| Formula | Symmetry | Case | Method | Result |
|---|---|---|---|---|
| calcite-type GaBO3 | - | (0001) biaxial strain, ε = -2.4% | HSE06@PBE | calculated band gap 6.42 eV |
| ordered GeS0.5Se0.5 | P2_1/m, #11 | (001) biaxial strain, ε = +3.6% | rev-vdW-DF2 | energy relative to the unstrained cell 14.64 meV/atom; mean in-plane stress, positive in tension 2.724 GPa |